DFT results

- rhombohedral Li2TaBiO6 [No. 146]: r²SCAN mean atomic volume 11.0 Å3/atom
- MgCdZn2Se2S2 [C2], -1.5% biaxial strain in the (001) plane: HSE06 computed band gap 2.75 eV
- monoclinic PbSnSSe [No. 10], +1.6% biaxial strain in the (010) plane: PBEsol strain-induced change in total energy 4.293 meV atom⁻¹, average in-plane stress (σ_xx + σ_yy)/2 (tensile > 0) 1.593 GPa
- Ag2Ni3Sn2 [R-3m]: AM05 formation enthalpy -0.11 eV atom⁻¹
- cubic NbCo2Cu [No. 225], +0.75% biaxial strain in the (001) plane: SCAN mean atomic volume 12.1 Å3/atom
- orthorhombic TaRu3Al2 [No. 65]: r²SCAN dimensionless electron–phonon coupling λ_el-ph 0.161, mean free path of electrons at 300 K 21.84 nm
- rhombohedral BaLi4As2 [No. 166]: r²SCAN electron band mass 0.44 m₀
- rhombohedral In3Ga2P4Sb [No. 160]: PET-OMat-S (machine-learned potential) formation enthalpy -0.20 eV atom⁻¹
- trigonal Mg2TiO4 [No. 164]: CAM-B3LYP mean atomic volume 11.3 Å3/atom
- Ge6SSeTe4 [P3m1]: rVV10 formation enthalpy -0.18 eV atom⁻¹
- trigonal HgB2C8N8 [No. 164], +3% biaxial strain in the (0001) plane, other dimensions held: rVV10 (remark: without LO-TO splitting) highest phonon wavenumber at q = 0 (without LO–TO splitting) 2252 1/cm
- triclinic In2SnSe5 [No. 1]: r²SCAN formation enthalpy -0.51 eV atom⁻¹
- orthorhombic Cu2SiTe3 [No. 36]: LDA computed lowest direct bandgap 0.426 eV
- tetragonal TiAuIn2 [No. 123]: PBEsol mean density of states in a window of roughly ±0.4 eV centred on E_F 0.546 states/eV per atom
- orthorhombic PF3 [No. 40], at 1.5 GPa: LDA lowest Γ-point phonon frequency excluding acoustic modes (imaginary reported as negative) 64.73 1/cm
- delafossite PdCoO2, +0.75% uniaxial strain along [1-100]: HSE06 lowest Γ-point phonon frequency excluding acoustic modes (imaginary reported as negative) 171.7 1/cm
- rhombohedral InB3P3Sb [No. 160]: r²SCAN mean atomic volume 16.4 Å3/atom
- monoclinic Zn3PdAg [No. 15], at 5 GPa: rev-vdW-DF2 mean density of states in a window of roughly ±0.2 eV centred on E_F 0.278 states/eV per atom
- orthorhombic Ca4SSe3 [No. 65], -1.2% biaxial strain in the (001) plane: r²SCAN low-frequency dielectric constant 10.8
- tetragonal RuPt2Cd [No. 123]: PBEsol formation enthalpy -0.09 eV atom⁻¹
- hexagonal TiSiC2 [No. 186]: PBEsol (remark: doubtful) one-third of the trace of the high-frequency dielectric tensor 15.02, directionally averaged long-wavelength refractive index 3.876
- Pb4SnS3TeSe [Imm2]: r²SCAN (remark: doubtful: the cells may differ in a second way, such as a distortion that only some of them made, so their differences needn't come from the stated change) hole effective mass m_h* harmonically averaged over directions 0.139 m₀, highest Γ-point phonon frequency of the simulation cell 220.1 1/cm
- cubic Nb3Hg [No. 223]: SevenNet-0 (machine-learned potential) (remark: without LO-TO splitting) highest phonon wavenumber at q = 0 (without LO–TO splitting) 171 1/cm
- trigonal Cd2SeTe [No. 156]: HSE06 (remark: doubtful: it includes the strain energy of another functional's geometry) formation enthalpy -0.65 eV atom⁻¹